Simulation summary

NiInF5 (space group Cmcm) / PBE+U / energy of formation: -2.5 eV/atom
rhombohedral Sn2ZrTiO6 (space group R3m) / DFT-PBEsol / volume: 13 Å³/atom
monoclinic Cd5Zn3Te8 (space group Cm) / HSE06@PBE / computed band gap: 1.4 eV
Ge5S2Se3 (space group Immm), at 0.5 GPa / WC / volume: 21 Å³/atom
Sc2InGaAl2N6 (space group C2), C2 order with 43% unlike pairs / PET-OMat-S (machine-learned potential) / volume: 11 Å³/atom
CaGdNi8B2 (space group P6/mmm) / PBE+U / net moment: 0.6 μB/atom
LaYCuS4 (space group I4mm), at 15 GPa / DFT-PBEsol / lattice constant a: 4.034 Å / lattice constant c: 14.89 Å / density: 5.750 g/cm³ / mean distance to the nearest neighbour: 2.403 Å
rhombohedral W3Mn (space group R-3m) / DFT-PBE / net moment: 0.3 μB/atom